Simulation summary

| Formula | Space group | Functional | Result |
|---|---|---|---|
| InKSb | C2/m, #12 | r2SCAN+rVV10 shifted to the HSE06 gap | theoretical onset above band gap 0.29 eV; onset of direct absorption at 10 per μm 1.64 eV; direct absorption at 589 nm 14 per μm; efficiency of an ideal solar cell 0.5 μm thick by direct absorption 14.9 % |
| Al3RhSi2Zr3 | P-62m, #189 | r²SCAN | electrons per atom (filled shells, Zr 4d) 3.2; band centre from the Fermi level (filled shells, Zr 4d) -2.51 eV; electrons per atom (filled shells, Rh 4d) 8.5; band centre from the Fermi level (filled shells, Rh 4d) -3.39 eV; electrons per atom (filled shells, Al 3p) 2.2; band centre from the Fermi level (filled shells, Al 3p) -4.00 eV |